First-principles data

Q: What does r2SCAN+rVV10 give for PtSSe5Sn2 (P3m1) (at p = 6 GPa)?
A: The cell volume per atom is 21.2 Å³ per atom.

Q: What does PET-MAD-S 1.6 (machine-learned potential) give for Al2BeSeTe3 (P1) (-3% strain applied along the [100] axis)?
A: The cell volume per atom is 27.1 Å³ per atom.

Q: What does PET-OMat-S (machine-learned potential) give for CdMg3Te4 (P-43m)?
A: The cell volume per atom is 35.0 Å³ per atom.

Task: estimate the PET-OMAD-S (machine-learned potential) result for Ag2MgSrZn2 (P-3m1).
Answer: cell volume per atom 21.0 Å³ per atom

Q: What does AM05 give for OS3Si2 (C2)?
A: The cell volume per atom is 20.8 Å³ per atom.

Q: What does r2SCAN+SOC give for SrCaPd2Ga2 (P-3m1)?
A: The cell volume per atom is 22.6 Å³ per atom.

Q: What does r2SCAN+D3(BJ) give for AlGa2In2P5 (Imm2)?
A: The cell volume per atom is 22.1 Å³ per atom.

Task: estimate the r2SCAN+SOC result for Ga3AlN3As (P3m1).
Answer: cell volume per atom 13.5 Å³ per atom